| formula | symmetry | theory | volume [Å³ per atom] |
|---|---|---|---|
| NbTi2MoS8 | P-6m2 | GFN1-xTB (tight binding) | 16.9 |